First-principles data

When a Ga atom (bonded to 4 O; to 5 O without the defect; 2.42 Å from the defect) at an O vacancy (charge 0; the missing O was bonded to 2 In and 1 Ga; nearest metals In at 1.7 Å, In at 1.8 Å, Ga at 2.4 Å, Ga at 3.5 Å and In at 3.7 Å) in a-InGaZnO4 cooled at a rate of 270 × 10¹² K/s is calculated with DFT (r2SCAN) (remark: such values missed their lab check; a learned potential made the glass; includes a lasting rearrangement of the glass), the ⁷¹Ga quadrupolar coupling constant C_Q is 46.4 MHz and the asymmetry parameter of the nuclear quadrupole interaction is 0.28.